PET-OMat-S (machine-learned potential) run on Mn6S3SeTe2 [Cm] finished: lowest optical phonon at the zone centre (negative if imaginary) = 30.65 cm⁻¹
SevenNet-l3i5+D3(BJ) (machine-learned potential) run on Ba2Se3SiTe [P21/m] finished: lowest optical phonon at the zone centre (negative if imaginary) = 34.00 cm⁻¹
DFT-PBEsol run on La4O8Pt [Cmmm] finished: lowest optical phonon at the zone centre (negative if imaginary) = -157.3 cm⁻¹, mean electronic relative permittivity = 5.769, long-wavelength refractive index (mean over directions) = 2.402
PET-OMat-S (machine-learned potential) run on Co6TiW [Fm-3m] finished: lowest optical phonon at the zone centre (negative if imaginary) = 100.5 cm⁻¹
MACE-MPA-0 (machine-learned potential) run on O6Sb2Se [Ccce] finished: lowest optical phonon at the zone centre (negative if imaginary) = -137.9 cm⁻¹
MACE-MPA-0 (machine-learned potential) run on Ba3Bi2O9Sc [P-3m1] finished: lowest optical phonon at the zone centre (negative if imaginary) = -55.19 cm⁻¹
MACE-MPA-0 (machine-learned potential) run on CoFeV [P4/nmm] finished: lowest optical phonon at the zone centre (negative if imaginary) = 118.5 cm⁻¹
PET-OMAD-S (machine-learned potential) run on NbV2C2 [R-3m] finished: lowest optical phonon at the zone centre (negative if imaginary) = 150.4 cm⁻¹
PET-MAD-S 1.6 (machine-learned potential) run on AgAu2Sb [P4/mmm] finished: lowest optical phonon at the zone centre (negative if imaginary) = 42.82 cm⁻¹
SevenNet-l3i5 (machine-learned potential) run on Lu [P63/mmc], +0.75% uniaxial strain along [11-20] finished: lowest optical phonon at the zone centre (negative if imaginary) = 56.66 cm⁻¹
r2SCAN+D3(BJ) run on C6H22Br4N2Sn [P-1], at 4 GPa finished: lowest optical phonon at the zone centre (negative if imaginary) = 42.45 cm⁻¹
SevenNet-0 (machine-learned potential) run on B4CaO7 [Cmcm] finished: lowest optical phonon at the zone centre (negative if imaginary) = 180.9 cm⁻¹
PBEsol+D3(BJ) run on ordered Mg0.5Zn0.5Se [P-6m2] finished: lowest optical phonon at the zone centre (negative if imaginary) = -88.96 cm⁻¹
PET-MAD-S 1.6 (machine-learned potential) run on Ag4Si2Sr3 [C2/m] finished: lowest optical phonon at the zone centre (negative if imaginary) = 46.31 cm⁻¹
PET-OMat-S (machine-learned potential) run on FeIr8 [I4/mmm] finished: lowest optical phonon at the zone centre (negative if imaginary) = 111.0 cm⁻¹
DFT-PBEsol run on As2Cd2Sr [P-3m1], +1.6% uniaxial strain along [0001] finished: lowest optical phonon at the zone centre (negative if imaginary) = 60.33 cm⁻¹
PET-OMat-S+D3(BJ) (machine-learned potential) run on BeMg2Zn2SeTe4 [Cm] finished: lowest optical phonon at the zone centre (negative if imaginary) = 25.69 cm⁻¹
DFT-PBEsol run on AgGaNiPd [Pmmm] (remark: doubtful: it relaxed to a cell whose proportions differ from the given one's by over 8%) finished: lowest optical phonon at the zone centre (negative if imaginary) = 98.19 cm⁻¹, reflectance at 589 nm = 62.33 %, refractive index at 589 nm = 2.712, extinction coefficient at 589 nm = 3.876, refractive index at 193 nm = 1.488, extinction coefficient at 193 nm = 1.699
MACE-MPA-0 (machine-learned potential) run on Ir2MnSn4 [R-3m] (remark: not the ground state) finished: lowest optical phonon at the zone centre (negative if imaginary) = 47.71 cm⁻¹
PET-MAD-S 1.6 (machine-learned potential) run on ZrNbHg6 [Amm2] finished: lowest optical phonon at the zone centre (negative if imaginary) = 28.45 cm⁻¹
DFT-PBEsol run on IrNiP [P4/nmm] finished: lowest optical phonon at the zone centre (negative if imaginary) = 62.67 cm⁻¹
PET-MAD-S 1.6 (machine-learned potential) run on ordered Cd0.6Mg0.4S0.8Se0.2 [Imm2] finished: lowest optical phonon at the zone centre (negative if imaginary) = 56.69 cm⁻¹
r2SCAN+D3(BJ) run on C28H24N2O4S4 [P-1], at 1 GPa finished: lowest optical phonon at the zone centre (negative if imaginary) = 50.92 cm⁻¹
PET-OMat-S (machine-learned potential) run on Bi2PdPtTm2 [P-4m2] finished: lowest optical phonon at the zone centre (negative if imaginary) = 73.07 cm⁻¹
DFT-PBEsol run on CoO6PSr2 [Fm-3m] finished: lowest optical phonon at the zone centre (negative if imaginary) = 122.1 cm⁻¹
r2SCAN+D3(BJ) run on C4H10N2S4 [P21/c], at 2 GPa finished: lowest optical phonon at the zone centre (negative if imaginary) = 44.77 cm⁻¹
DFT-PBEsol run on Hf2OTi [Cc] finished: lowest optical phonon at the zone centre (negative if imaginary) = 78.47 cm⁻¹
PET-OMat-S (machine-learned potential) run on Cd6S2SeTe3 [C2/m] finished: lowest optical phonon at the zone centre (negative if imaginary) = -41.25 cm⁻¹
r2SCAN+D3(BJ) run on Cl4H2Si2 [P21/c] finished: lowest optical phonon at the zone centre (negative if imaginary) = 31.85 cm⁻¹
HISS run on KUF6 [R-3] (remark: doubtful) finished: lowest optical phonon at the zone centre (negative if imaginary) = 50.58 cm⁻¹
PET-MAD-S 1.6 (machine-learned potential) run on ordered BaSrSi0.5Ge0.5 [P-4m2] finished: lowest optical phonon at the zone centre (negative if imaginary) = 35.97 cm⁻¹
rVV10 run on C10H14FeN4O12 [P-1], at 4 GPa finished: lowest optical phonon at the zone centre (negative if imaginary) = 67.09 cm⁻¹